| crystal | system | functional | remark | (+2/0) charge transition level above the VBM of amorphous ZrO2 [eV] |
|---|---|---|---|---|
| near-interfacial O_i defect in an a-ZrO2/a-Al2O3 stack | 1.5 Å into the amorphous Al2O3 from interface 1, bonded to 1 Al + 3 Zr at charge +2, bonded to 3 Al + 1 Zr at charge -2 | HISS | one site in one model; the defect moves or rebonds away from this site; its depth differs with its charge; the same calculation in HSE06 missed its lab check | 1.54 |